{"formula": "Sc3InAlN5", "sg": "Imm2", "case": "neutral Sc vacancy (site 3 of 3), 30-atom cell", "xc": "LAK", "remark": "doubtful: the moment doesn't fit the electron count, so bands are partly filled on this k-mesh", "calculated largest spacing between adjacent energy levels near the Fermi level [eV]": 2.095, "calculated energy of the lowest unoccupied state relative to the highest occupied state [eV]": 0.000}
{"formula": "MgZnO2", "sg": "P-4m2", "xc": "optB88-vdW", "calculated largest spacing between adjacent energy levels near the Fermi level [eV]": 2.153, "calculated energy of the lowest unoccupied state relative to the highest occupied state [eV]": 2.153, "experimental value": "Mg0.5Zn0.5O (alloy): band gap = 4.5 eV (film)"}
{"formula": "GeSiO4", "sg": "P-421m, tetragonal", "case": "neutral antisite Si on the Ge sublattice, supercell of 24 atoms", "xc": "HSE06@PBE", "calculated largest spacing between adjacent energy levels near the Fermi level [eV]": 5.074, "calculated energy of the lowest unoccupied state relative to the highest occupied state [eV]": 5.074}
{"formula": "GaAlN2", "sg": "P3m1, trigonal", "xc": "PBE", "calculated largest spacing between adjacent energy levels near the Fermi level [eV]": 2.692, "calculated energy of the lowest unoccupied state relative to the highest occupied state [eV]": 2.692}
{"formula": "MoSTe", "case": "Sb substituting for Te in a sheet, 25% Sb substitution", "xc": "LAK", "calculated largest spacing between adjacent energy levels near the Fermi level [eV]": 0.805, "calculated energy of the lowest unoccupied state relative to the highest occupied state [eV]": 0.000}
{"formula": "ScInGaN3", "sg": "P3m1, trigonal", "xc": "HSE06", "calculated largest spacing between adjacent energy levels near the Fermi level [eV]": 2.918, "calculated energy of the lowest unoccupied state relative to the highest occupied state [eV]": 2.918}
{"formula": "SnGeSeTe", "sg": "R3m, rhombohedral", "xc": "PBEsol", "calculated largest spacing between adjacent energy levels near the Fermi level [eV]": 0.281, "calculated energy of the lowest unoccupied state relative to the highest occupied state [eV]": 0.281}
{"formula": "AlInN2", "sg": "R-3m, rhombohedral", "case": "neutral antisite Al on the In sublattice, supercell of 28 atoms", "xc": "PW91", "calculated largest spacing between adjacent energy levels near the Fermi level [eV]": 2.104, "calculated energy of the lowest unoccupied state relative to the highest occupied state [eV]": 2.104, "experimental value": "Al0.5In0.5N (alloy, wurtzite, P63mc): optical gap = 2.56 eV (film, sputtered on sapphire, degenerate n-type 10^20-10^21 cm-3, Burstein-Moss shifted)"}